kesterite Cu2ZnSiSe4, Au-for-Zn substitution, substituted fraction x = 1/4 | DFT-r2SCAN | substitutional energy 1.94 eV
chalcopyrite-type ZnSnP2 (110) surface, 7.9-Å-thick slab | PBE+D3 (remark: doubtful: it includes the strain energy of another functional's geometry) | surface energy γ 0.93 J m⁻²
InGaAsBi (R3m) | PBEsol+D3(BJ) (remark: doubtful: it includes the strain energy of another functional's geometry) | formation energy from the elements 0.00 eV atom⁻¹
Cr1 Se1 Te1 (P3m1), two-dimensional structure, 1-layer | vdW-DF-cx (remark: doubtful: it includes the strain energy of another functional's geometry) | formation energy from the elements -0.18 eV atom⁻¹
willemite-II Si3N4 | DFT-r2SCAN | formation energy from the elements -1.18 eV atom⁻¹ [experiment: Si3N4 (β, P63): formation enthalpy -852 kJ/mol, or -1.261 eV/atom]
Al1 Hf2 N6 Zr3 (C2) | DFT-PBEsol | density of states N(E) averaged over approximately E_F ± 0.4 eV 0.233 states/eV per atom
LiAlO2 (P41212) | DFT-PBE | unit-cell parameter a 5.228 Å | lattice constant c 6.303 Å [experiment: a = 5.169, c = 6.268 Å (γ, tetragonal)]
Mg1 Ni1 Te4 (001) surface (P2_1/c), 6.7-Å-thick slab | DFT-PBEsol | surface energy γ 0.26 J m⁻²
SnPbSTe (R3m), (11-20) surface, 8.8 Å film | DFT (LDA) | CBM depth below vacuum 4.04 eV
Si4 Ta1 W1 (010) surface (Cmmm), 8.0-Å-thick slab | DFT-PBEsol | density of states N(E) averaged over approximately E_F ± 0.2 eV 0.392 states/eV per atom
ordered Hf0.75Ti0.25O2 (I-42m), neutral H in an interstitial position, supercell of 24 atoms | DFT-PBE | total magnetic moment per cell 1 Bohr magnetons | max. atomic spin moment m_s 0.362 Bohr magnetons
Si2CGe (Pmn21), (100) surface, 5.1 Å film | DFT-r2SCAN | density of states N(E) averaged over approximately E_F ± 0.2 eV 0.415 states/eV per atom
ordered Hf0.5Zr0.5O2 (010) surface (P2_1/m), 7.2-Å-thick slab | DFT-PBE | CBM depth below vacuum 2.36 eV
Al2 Ga3 In1 P6 (P-4m2), neutral Al-on-P antisite defect (site 1 of 3), supercell of 24 atoms | DFT-r2SCAN (remark: doubtful: the moment doesn't fit the electron count, so bands are partly filled on this k-mesh) | total magnetic moment per cell 0.986 Bohr magnetons | max. atomic spin moment m_s 0.097 Bohr magnetons
Ga1 In5 S1 Se5 (Cm), two-dimensional structure, 1-layer | PBE+D3(BJ) (remark: doubtful) | ionisation energy 5.91 eV
GeBi2Te4 (R3m), sheet, 2 layers | r2SCAN+rVV10 (remark: doubtful) | CBM depth below vacuum 5.41 eV
rock-salt YN (Fm-3m), (001) surface, 12.3 Å film | DFT-PBEsol (remark: doubtful: it includes the strain energy of another functional's geometry) | surface energy γ 1.15 J m⁻²
Ca1 Hf1 O2 Te1 (100) surface (I4mm), 5.7-Å-thick slab | DFT-r2SCAN | work function Φ 3.30 eV
Cl1 Cu1 Ga1 P1 (I2_12_12_1) | DFT-PBEsol | unit-cell parameter a 5.511 Å | unit cell dimension b 5.638 Å | lattice constant c 10.40 Å
Ni1 Ru1 Si4 (101) surface (P4/mmm), 6.4-Å-thick slab | MACE-MPA-0 (machine-learned potential) | surface energy γ 1.12 J m⁻²
Fe1 Ni1, film, in (110) orientation,, around 9 Å thick, {100} surface in the parent cubic setting, substitutional Mn on the outermost Fe sites | DFT-PBE | magnetic moment 1.93 μB/atom
VSeTe (P-3m1), sheet, 2 layers | DFT (LDA) | work function Φ 5.13 eV
Ge1 Se1 Sn2 Te2 (11-20) surface (P3m1), 8.5-Å-thick slab | revTPSS | CBM depth below vacuum 4.00 eV
Ba1 O3 Ti1 (Pmm2), neutral Ba vacancy defect, biaxially strained by +1.5% in the (100) plane, cell of 30 atoms | DFT-PBEsol | mean outward NN displacement Δr around the defect 0.044 Å | maximum atomic displacement in the host lattice 0.073 Å